Calculated properties

We ran HSE06 on r2SCAN geometries on an O atom (bonded to 3 In and 1 Zn; 3.31 Å from the defect) at an O vacancy (charge +2; the missing O was bonded to 2 In and 1 Ga; nearest metals In at 2.5 Å, Ga at 2.6 Å, In at 2.6 Å, In at 3.2 Å and In at 3.5 Å) in non-crystalline In–Ga–Zn oxide with [In]:[Ga]:[Zn] = 4:1:1 (remark: such values missed their lab check; a learned potential made the glass; the sign means little, as η is near 1) and found that its ¹⁷O quadrupolar coupling constant C_Q is 3.45 MHz. We ran RPBE ΔSCF on r2SCAN+rVV10 geometries on a surface Co atom (bonded to H and 9 Co, and to C of the adsorbate; 0.1 Å above the adsorbate-free surface's top heavy atom) beside intact adsorbed AlMe2Cl on bare Co(0001) (coverage 1.19 per nm²) (remark: its lab check passed, but had no case like this; partly dissociated, with a bond stretched by over 18%; its calibration, in a metal, may not carry over; at best metastable, as a reacted form is lower; about the mean of a spin-split line) and found that its BE(Co 2p3/2) relative to the Fermi edge with single-line experimental calibration is 778.16 eV. When Ti-doped GaN (P63mc, 2.78% of Ga sites substituted, 1.2×10²¹ cm⁻³) (dopants neutral and periodically arranged, cell fixed at undoped r2SCAN, Wyckoff site symmetry m, no SOC) is calculated with DFT-r2SCAN (remark: not checked against measurements; another form is close in energy, and other methods may prefer it; dopant states pin the Fermi level, so the carrier count is an estimate), the M_rms·V_cell for dopant scattering of electrons (q = 0.61 Å⁻¹, states 1.21 eV from E_c) is 34 eV Å³. When an O atom (in a molecule with no bond to the surface; bonded to H and C; accepting an H bond from O, donating an H bond to O) of intact adsorbed iPrOH on α-quartz SiO₂(0001) with a geminal silanol density of 9.7 nm⁻² (at a coverage of 0.70/nm²) is calculated with r2SCAN on r2SCAN+rVV10 geometries, the ground-state partial charge on O from Bader analysis is -1.20 e, the Bader charge on core-ionised O, counting the hole's positive charge is -0.75 e and the increase in the adsorbate's Bader electron population with the core hole (an overestimate of the charge transfer) is 0.12. We ran HSE06 (partly with r2SCAN force constants) + T-matrix and Boltzmann transport on the point defect Oᵢ in w-indium nitride (charge state +1, 1 unpaired electron, free-carrier scattering neglected, defect concentration 1 × 10²⁰ cm⁻³) (remark: the same calculation in r2SCAN missed its lab check on dopants that give free carriers; the defect's scattering is probably a little low; leaves out scattering by the defect's spin or reorientation; from a small supercell, whose images affect the defect strongly; rough, as an atom is too loosely held to be harmonic) and found that its average phonon-defect relaxation rate 1/τ at 0.5 THz, force-constant change only is 0.013 ns⁻¹, its average phonon-defect relaxation rate 1/τ at 1 THz, force-constant change only is 0.29 ns⁻¹, its average phonon-defect relaxation rate 1/τ at 1.5 THz, force-constant change only is 2.7 ns⁻¹, its average phonon-defect relaxation rate 1/τ at 2 THz, force-constant change only is 24 ns⁻¹, its average phonon-defect relaxation rate 1/τ at 3 THz, force-constant change only is 56 ns⁻¹ and its average phonon-defect relaxation rate 1/τ at 4 THz, force-constant change only is 37 ns⁻¹. When the reaction HfCp2N* → HfCpN* + (Cp)* on Hf/N-terminated HfN(100) is calculated with RPBE//rev-vdW-DF2 (remark: an adsorbate's ring lies on the surface, and has nearly left its metal), the E_a from the adsorbed reactant is 0.24 eV. We ran binary-encounter-Bethe (BEB) theory on G0W0 levels//ωB97X-D3(BJ) on gaseous HfCp2Cl2 (name: dichlorobis(cyclopentadienyl)hafnium) (remark: not checked against measurements) and found that its total ionization cross section at an incident electron energy of 70 eV is 35.3 Å², its total ionization cross section at an incident electron energy of 100 eV is 33.9 Å², its total ionization cross section at an incident electron energy of 200 eV is 26.4 Å², its total ionization cross section at an incident electron energy of 500 eV is 15.3 Å² and its total ionization cross section at an incident electron energy of 1000 eV is 9.22 Å². We ran rev-vdW-DF2 on the band of the rock of CH2 bonded to two Mo and N (mixed with the twist of CH2 bonded to two Mo and N; one mode per cell) at the reacting site after the step NMe2* → MeN=CH2* + H* (earlier: NMe2 is adsorbed alone) on bare Mo(110) (1.1 nm² cell) (remark: such values missed their lab check in r2SCAN+rVV10; the product may have lower forms) and found that its harmonic frequency is 585 cm⁻¹. When interphase-boundary diffusion of P along coincidence-matched Rh(111)/O-terminated α-quartz SiO₂(0001) (lattices matched 13:4 by surface cells, in-plane rotation 13.9°, SiO₂ lattice strained to fit by -1.5% and -1.5%) is calculated with RPBE (remark: the same calculation in r2SCAN missed its lab check; an idealized interface), the E_m of the substitutional P–Rh vacancy pair along [1̄01] is 1.58 eV and the E_m of the substitutional P–Rh vacancy pair along [12̄1] is 1.58 eV. When aqueous [WO3Cl2]³⁻ (trigonal bipyramidal, doublet) is calculated with B3LYP-D4/C-PCM with no outer waters, the zero-point vibrational energy is 22.7 kJ/mol and the coordination number of tungsten is 5. We ran r2SCAN+rVV10 on the reaction O-H* + W(NtBu)2(NMe2)2 → O-W(NtBu)2(NMe2)* + HNMe2 (first ligand exchange) on amorphous InGaZnO4 with 6.9 OH per nm² (1.16 nm² cell) (remark: one patch of a glass that a learned potential made) and found that its Δμ_⊥ per cell after the step vs. the surface before it (positive outward, any gas product removed) is 0.21 e Å. We ran LC-ωPBE-D3(BJ)/SMD//B3LYP-D4 on the aqueous reaction H3PO4 + Hf(OH)3(OHfF2(OH)) → P(O)(OH)2(OHfF2(OH)) + Hf(OH)4 (undissociated molecules at 1 mol/L in pure water, no explicit solvent) (remark: checked against only a few measurements) and found that its Gibbs free energy change for the reaction at 25 °C is -15.2 kJ/mol. When a primary knock-on tellurium atom in antimony telluride (tetradymite structure, primary knock-on with 3 Sb bonds, 140 atoms at 0 K, r2SCAN+rVV10 cell, initial momentum along [-0.48 1 -0.52 -0.01], 46° from the nearest bonded neighbour, 0.2 Å impact parameter on the Te atom 4.3 Å ahead, recoil energy 14.3 eV, single run) is calculated with HSE06 on r2SCAN geometries (remark: not checked against measurements), the E_stored (relaxed defect configuration) is 3.09 eV. When a vacuum-separated Hf₀.₅Zr₀.₅O₂ (001) slab containing 8 cation planes and constructed from the tetragonal structure (space group P42/nmc) (indexed using lattice parameters 3.6, 3.6 and 5.2 Å, Hf planes alternating with Zr planes, 2 exchange(s) of type O → 2 F per 26 Å² on each of the two surfaces) is calculated with HSE06 on r2SCAN+rVV10 geometries (remark: not checked against measurements; it may have no barrier to the lower form; only metastable), the surface energy per unit area (mean of both faces, relative to the crystal and free HF and H2O at 0 K) is -0.8 J/m², the E − E_ref (ref.: bulk monoclinic P21/c with isolated HF and H₂O at 0 K) is -38.9 meV per cation, the reaction energy relative to the bare film per O replaced by 2 F, consuming HF and releasing H₂O (negative if favorable) is -1.693 eV, the absolute difference in E_vac between the top and bottom surfaces is 0.04 eV and the ionisation energy change ΔIE from the bare film (bulk band-edge reference, two-face average) is 0.59 eV. When an added Ti atom in a-HfSiO₄ (q = +4, midgap Fermi level, mean over the most stable site in each supercell) is calculated with PBEsol on r2SCAN geometries (remark: not checked against measurements; a learned potential made the glass), the solution energy with respect to elemental bulk Ti is -1.15 eV and the formation energy with μ_Ti set to the energy of an isolated Ti atom is -6.97 eV. We ran rev-vdW-DF2 on r2SCAN+rVV10 geometries on the reaction Si-H + HCl → Si-Cl + H2 of one molecule with one Si-H bond in hydrogenated amorphous silicon carbon nitride (SiCN:H) with 21 at.% H (model composition Si₄₆N₃₂C₂₆H₂₈) (cleavage of one 1.49 Å bond chosen for a low-lying transition state, between an attacked Si bonded to 1 H and 3 C and a leaving H bonded to 1 Si) (remark: barely checked against measurements; the glass is a bond-switching model; this glass's gap and easiest reactions may be those of defects; probably about 0.2 eV too low, to judge by coupled cluster on molecules) and found that its energy of the transition state with respect to the separated reactants (free molecule and glass) is 0.70 eV and its activation barrier ΔE‡ referenced to the molecule's most stable precursor state at the bond is 0.89 eV.